First-principles data

Si: the Si(001) surface with 2 Cl and 1 O added, structure ccdd25; DFT (r2SCAN); ΔE vs. initial structure -1.51 eV